First-principles data

ωB97M-V//ωB97X-D3(BJ) gives gaseous MnCp(C2H4)(CO)2⁻ (doublet, in loosely held pieces, anion of: dicarbonyl(cyclopentadienyl)(ethylene)manganese) an electronic energy difference E(quartet) − E(doublet) of 0.31 eV.
ωB97M-V//ωB97X-D3(BJ) predicts that gaseous TaCl2(OH)⁻ (doublet, rearranged, anion of: dichloro(hydroxo)tantalum) has an electronic energy difference E(quartet) − E(doublet) of 0.26 eV.